Computed values

PBEsol on r²SCAN+rVV10 geometries gives a freestanding (100)-oriented brookite (Pbca) TiO2 film 6 cation layers thick (indexed on a 9.2 × 5.4 × 5.1 Å cell, with 1 × (O replaced by 2 F) on each face per 28 Å² cell) (remark: not checked against measurements) a surface energy (mean of both faces, relative to the crystal and free HF and H2O at 0 K) of 0.11 J m⁻², a formation energy of the F-substituted slab from the clean slab and HF with loss of H2O, per O replaced by 2 F (negative if favourable) of -1.562 eV and an absolute difference in E_vac between the top and bottom surfaces of 0.00 eV.
one-shot HSE06 on r²SCAN+rVV10 orbitals and geometries gives a free-standing (010) slab of polar orthorhombic (Pca21) ZrO2 with 6 cation layers (polar axis c, at +1.5% biaxial strain, bare) (remark: not checked against measurements; it may have no barrier to the lower form; only metastable) a surface energy (mean of both faces, relative to the equally strained crystal) of 1.67 J m⁻² and an energy difference ΔE relative to the undeformed monoclinic (P21/c) bulk crystal of 563.5 meV per cation.
r²SCAN on r²SCAN+rVV10 geometries predicts that a freestanding (111)-oriented nonpolar Pbcn Hf0.5Zr0.5O2 thin film with a thickness of 4 cation layers (indexed on a 4.9 × 5.7 × 5.2 Å cell, Hf and Zr in alternate planes, bare) (remark: not checked against measurements; it may have no barrier to the lower form; only metastable) has a surface energy (mean of both faces) of 1.40 J m⁻², an E − E(bulk monoclinic P21/c) of 636.8 meV per cation and an absolute difference in E_vac between the top and bottom surfaces of 0.12 eV.
r²SCAN+rVV10 gives a free-standing (011) slab of monoclinic (P21/c) HfO2 with 10 cation layers (bare) (remark: not checked against measurements) a surface energy (mean of both faces) of 1.99 J m⁻², an E − E(bulk monoclinic P21/c) of 461.9 meV per cation and an absolute difference in E_vac between the top and bottom surfaces of 0.00 eV.
one-shot HSE06 on r²SCAN+rVV10 orbitals and geometries predicts that a free-standing (110) film of 12 cation layers cut from rock salt (Fm-3m) AlN (bare) (remark: not checked against measurements) has a surface energy (mean of both faces) of 3.53 J m⁻², an energy relative to bulk wurtzite (P63mc) of 735.8 meV per cation and an energy of the crystal that it was cut from relative to the bulk wurtzite (P63mc) phase of 314.4 meV per cation.
rev-vdW-DF2 predicts that the (111) surface plane of PtSi (space group Pnma) (outer planes as cut: Pt/Si/Pt/Si2 at depths of 0.0/0.8/1.1/1.2 Å, axes: 5.7 × 3.6 × 6.0 Å) (remark: not checked against measurements) has a surface energy of 1.43 J m⁻².
r²SCAN+rVV10 on rescaled PBEsol geometries predicts that the (501) surface plane of Cu (space group Fm-3m) (unreconstructed, vicinal to (100)) (remark: not checked against measurements) has a surface energy of 2.12 J m⁻². Measurements on Cu (Fm-3m) find a mean surface energy of 1.75 J/m² (in ultra high vacuum or helium).
RPBE//rev-vdW-DF2 gives the (10-12) surface of NbSi2 (space group P6422) (outer planes as cut: Si2/Si/NbSi/Nb at depths of 0.0/0.5/0.9/1.3 Å) (remark: not checked against measurements) a surface energy (at mid-range chemical potentials) of 1.75 J m⁻².